DFT results

When SiH₃(NiPr₂) on Cl-terminated Si₀.₅Ge₀.₅(100)-(2×1), with one Cl per dimer atom (coverage 0.82 per nm², reacted: split into SiC6H16NCl (with Cl from the surface, unbound) and H (on Ge), 1 Si-H bond opened) is calculated with HSE06-D3//r²SCAN+rVV10 (remark: not checked against measurements; one random arrangement of the alloy; other products may be lower), the reactive adsorption energy relative to the gas-phase molecule (negative = exothermic) is -1.07 eV.